DFT results

When Co₄Ge (space group I4/m, No. 87) is calculated with r2SCAN meta-GGA, the maximum local magnetic moment is 1.84 Bohr magnetons, the μ_0M_s is 1.42 T, the absolute DOS spin polarization at EF is 62 % and the energy gain of the FM state over the most stable alternative spin configuration is 120 meV per magnetic atom.